Computed values

Compound & Space group & Case & Functional & E$_{vac}$ − E$_{CBM}$ [eV] \\
\hline
Cd$_2$ZnS$_2$Se(100) surface & #119 & d$_{slab}$ = 8.1 Å & HSE06@PBE & 3.89 \\